Calculated properties

* glassy Si₂N₂O, reaction Si-N + NH3 → Si-NH2 + H-N of one molecule with one Si-N bond, at one 1.69 Å bond picked as typical, with the attacked Si bonded to 1 O and 3 N, and the leaving N to 3 Si at angles of 90° and 156° to the bond, in the product: r²SCAN+rVV10 (remark: a learned potential made the glass; other bonds change too; the attacked bond doesn't fully break) Si–N distance for the scissile bond (attacked to departing atom) 1.86 Å, distance of the molecule's nitrogen atom from the attacked silicon atom 1.88 Å, d(N_molecule–H_transferred) 3.45 Å, distance d(N–H) between the leaving and transferred atoms 1.02 Å
* amorphous SiCN:H with a hydrogen content of 39 at.% (simulation cell Si₃₆N₂₂C₂₈H₅₄), reaction Si-N + HF → Si-F + H-N of one molecule with one Si-N bond, at one 1.77 Å bond picked for a low transition state, with the attacked Si bonded to 1 H and 3 N, and the leaving N to 1 H and 2 Si at angles of 114° and 126° to the bond, with the molecule beside it, before it reacts: r²SCAN+rVV10 (remark: the glass is a bond-switching model) Si–N distance for the scissile bond (attacked to departing atom) 1.81 Å, distance of the molecule's fluorine atom from the attacked silicon atom 3.38 Å, d(F_molecule–H_transferred) 1.00 Å, distance d(N–H) between the leaving and transferred atoms 1.60 Å